First-principles data

When Sr on Hf's site next to a vacancy of O in HfZrO4 (space group Pc) (polar orthorhombic phase, Hf and Zr in alternate (001) planes, charge -2, on the O site with 2 Hf at 2.04 to 2.13 Å and 1 Zr at 2.17 Å, atom: Sr with 7 O at 2.34 to 2.96 Å, part of the defect) is calculated with DFT-r2SCAN (remark: the vacancy's electrons may be shared out unevenly), the ground-state partial charge on strontium from Bader analysis is 1.51 e.